Calculated properties

## methylated amorphous SiO2 (a model of SiOCH), with 2.8 Si-CH3 and 1.4 OH per nm², reaction O-H* + Si(nPr)Cl3 → O-Si(nPr)Cl2* + HCl (Si(nPr)Cl3 = trichloro(propyl)silane), 1.45 nm² cell, gas at 10 Pa
transition-state theory on ωB97M-V//r2SCAN+rVV10 results
remark: not checked against measurements; one patch of a glass that a learned potential made; the slab may have a lower form
Arrhenius activation energy for product desorption into the gas phase at 250 °C: 0.22 eV
log10 k in s⁻¹ for the product desorption step at 250 °C: 12.5